{"compound": "Ge(111) surface whose outermost atoms are each bonded to one terminal H", "system": "ordered monolayer of the alkyne C20H38 (Ge-H* + R-C≡CH → Ge-CH=CHR*, R = octadecyl), 4.81 molecules per nm², 2 per cell", "method": "rev-vdW-DF2", "number of gauche defects in the tails [per cell]": 0, "mean number of surface anchoring bonds [per molecule]": 1, "avg. bond length, adsorbate C to substrate Ge [Å]": 1.96}
{"compound": "amorphous In-Ga oxide (In:Ga = 1:5)", "system": "O atom (of a hydroxyl; neighbours Ga at 1.93 Å (which has 4 O), In at 2.16 Å (6 O); H at 0.979 Å; 0.98 Å from the defect) at interstitial H (charge -1; as a hydroxyl; nearest metals In at 2.5 Å, Ga at 2.6 Å, Ga at 2.6 Å, In at 3.0 Å and Ga at 3.2 Å)", "method": "r²SCAN ΔSCF", "remark": "a learned potential made the glass; metals trap two of the electrons, and in HSE06 such forms are almost never as stable as charge +1; without the cell's charged background, about 0.2 eV higher per unit of positive charge", "core-electron binding energy shift ΔCEBE of O 1s from the O mean in the defect-free film [eV]": 0.87}
{"compound": "bare Rh(111)", "system": "band of the symmetric Rh-O stretch of O bonded to three Rh (2 modes per cell) at the reacting site after the step O2 → O* + O* (O2 dissociates at its O-O bond), 1.0 nm² cell", "method": "rev-vdW-DF2", "remark": "the product may have lower forms", "mean length of the bonds involved in the stretch [Å]": 1.994}
{"compound": "beta-Ga2O3", "space_group": "C2/m", "system": "N on O's site next to a vacancy of O, on the O site with 4 Ga neighbours at a mean 2.01 Å and the O site with 3 Ga neighbours at a mean 1.87 Å, net spin 1 μB at charge +2 and 0 μB at charge +1, in a metastable form at charge +1", "method": "hybrid DFT (HSE06)", "(2+/+) thermodynamic transition level above the valence band edge [eV]": 2.27, "(2+/+) thermodynamic transition level below the conduction band edge [eV]": 1.93}
{"compound": "gallium phosphide", "system": "nickel replacing gallium (Ni_Ga), net spin 3 μB at charge 0 and 2 μB at charge -1", "method": "hybrid DFT (HSE06)", "(0/-) thermodynamic transition level above the valence band edge [eV]": 0.34, "(0/-) thermodynamic transition level below the conduction band edge [eV]": 1.92, "experiment": "GaP (F-43m): defect level above the valence band = 0.5 eV (for Ni, deep acceptor, Ni3+ (d7)), defect level below the conduction band = 0.82 eV (for Ni, acceptor, one of two levels)"}
{"compound": "gallium nitride", "system": "scandium replacing gallium paired with manganese replacing gallium (Sc_Ga–Mn_Ga), charge +2, spin 1, about Cs symmetry", "method": "DD-PBE0 on HSE06 geometries", "combined contribution of all gallium atoms to the net spin magnetisation [electrons]": 0.10, "combined contribution of all manganese atoms to the net spin magnetisation [electrons]": 2.05, "combined contribution of all nitrogen atoms to the net spin magnetisation [electrons]": -0.15, "combined contribution of all scandium atoms to the net spin magnetisation [electrons]": 0.01}
{"compound": "reaction MoCp2Cl2(g) + SiH4(g) → Mo(s) + 2 CpH(g) + SiCl2(g) + H2(g)", "method": "optB88-vdW//rev-vdW-DF2", "remark": "this method missed its lab check, putting depositions too far uphill", "electronic contribution to the reaction energy [eV]": 1.08, "thermodynamic driving force as ΔG of reaction at 200 °C, each gas at 1 bar [eV]": -0.58, "thermodynamic driving force as ΔG of reaction at 300 °C, each gas at 1 bar [eV]": -0.91, "thermodynamic driving force as ΔG of reaction at 400 °C, each gas at 1 bar [eV]": -1.24}
{"compound": "amorphous In-Zn oxide (In:Zn = 1:5)", "system": "In atom (with a share of the trapped electrons; neighbours O at 2.08, 2.16 and 2.24 Å; nearest metal Zn at 2.68 Å; 1.25 Å from the defect) at an O vacancy (charge 0; the missing O was bonded to 2 In and 2 Zn; nearest metals In at 1.2 Å, Zn at 2.0 Å, In at 2.5 Å, Zn at 2.7 Å and Zn at 3.6 Å)", "method": "HSE06 ΔSCF on r²SCAN geometries", "remark": "not checked against measurements; a learned potential made the glass", "core-electron binding energy shift ΔCEBE of In 3d from the In mean in the defect-free film [eV]": -0.35}
{"compound": "indium phosphide", "system": "gold interstitial (Auᵢ), charge +1, no free-carrier scattering, 1e20 defects/cm³, 300 K, relaxation-time approximation", "method": "HSE06 (partly with r²SCAN force constants) + T-matrix and Boltzmann transport", "remark": "the same calculation in r2SCAN missed its lab check on dopants that give free carriers; the defect's scattering is probably a little low; rough, as an atom is too loosely held to be harmonic", "frequency at which the cumulative κ_L reaches 50% of its total [THz]": 0.77, "cutoff phonon mean free path for 50% accumulation of κ_lat [nm]": 360}
{"compound": "Si-N cleavage reaction in silicon nitride wet etching by aqueous H₂F₃⁻ (model cluster SiF₃-NHSiH₃)", "system": "3 further explicit waters, etchant at 1 mol/L, a second alternative to the lowest path found, associative path", "method": "PBE0-D3(BJ)/SMD//B3LYP-D4", "remark": "this method missed its lab check; rough, as a constrained structure stands in for a saddle; ωB97M-V's Si-N barriers are far below those from measured etch rates", "Gibbs free energy barrier at 25 °C (largest rise from the reactants or any preceding minimum) [kJ mol⁻¹]": 36.4}
{"compound": "NiCl adsorbed on Al/Ni-terminated NiAl(110) precovered with 5.3 C2H5 per nm²", "system": "0.94 nm² cell", "method": "rev-vdW-DF2", "remark": "an adsorbed state may be short-lived; the layer has a lower arrangement that the search missed", "minimum adsorbate–surface Ni–Al distance [Å]": 2.38, "shortest Ni(adsorbate)–Ni(surface) bond length [Å]": 2.49, "minimum adsorbate–surface Cl–Al distance [Å]": 2.40, "length of the Ni–Cl bond in the adsorbed state [Å]": 2.22}
{"compound": "gaseous CCl2Br", "system": "name: bromodichloromethyl radical", "method": "binary-encounter-Bethe (BEB) theory on G0W0 levels//ωB97X-D3(BJ)", "remark": "not checked against measurements", "electron-impact total ionization cross section (TICS) at 70 eV [Å²]": 12.7, "electron-impact total ionization cross section (TICS) at 100 eV [Å²]": 12.1, "electron-impact total ionization cross section (TICS) at 200 eV [Å²]": 9.30, "electron-impact total ionization cross section (TICS) at 500 eV [Å²]": 5.29, "electron-impact total ionization cross section (TICS) at 1000 eV [Å²]": 3.17}